Computed values

tetragonal Ir1 Pt4 (space group No. 87), -1% uniaxial strain along [110] / r2SCAN / density of states within about 0.2 eV of the Fermi energy 1.449 states/eV per atom / E_strained − E_unstrained 1.119 meV atom⁻¹ / uniaxial normal stress (compression negative) -2.479 GPa
trigonal C1 Hf1 In1 Ta1 (space group No. 164) / WC / density of states within about 0.2 eV of the Fermi energy 0.271 states/eV per atom
cubic Ag4 Ca1 Pd1 (space group No. 216), -0.5% biaxial strain in the (111) plane / LDA / density of states within about 0.2 eV of the Fermi energy 0.268 states/eV per atom
tetragonal Ag1 Pt2 Zn1 (space group No. 123) / r2SCAN+D3(BJ)-ATM / density of states within about 0.2 eV of the Fermi energy 0.304 states/eV per atom
hexagonal Cu3 Sc1 (space group No. 194), on the lattice of ScRh3 / r2SCAN+rVV10 / density of states within about 0.2 eV of the Fermi energy 0.547 states/eV per atom
orthorhombic Hf2 N1 Zr1 (space group No. 65), +2.4% uniaxial strain along [010], other dimensions held / WC / density of states within about 0.2 eV of the Fermi energy 0.484 states/eV per atom / average Fermi velocity 3.634 10⁵ m/s
rhombohedral Cd4 Mg1 Te5 (space group No. 166) / optB88-vdW / density of states within about 0.2 eV of the Fermi energy 0.414 states/eV per atom
monoclinic Al3 Cu1 Y2 (space group No. 8) / LDA / density of states within about 0.2 eV of the Fermi energy 0.678 states/eV per atom